| compound | system | theory | remark | outward kinetic energy left to the Si once it has escaped (estimated after a recoil of 17.81 eV) [eV] | outward kinetic energy left to the Si once it has escaped (estimated after a recoil of 18.79 eV) [eV] |
|---|---|---|---|---|---|
| (000-1) surface of 4H-SiC with every top-layer C capped by a single H | recoil ejection of Si from the surface, silicon at a depth of 1.70 Å from the slab's highest atom, attached through 4 Si–C bonds, recoiling perpendicularly outward, 0 K, 0.98 nm² cell | r2SCAN molecular dynamics | not checked against measurements | 0.24 | 1.08 |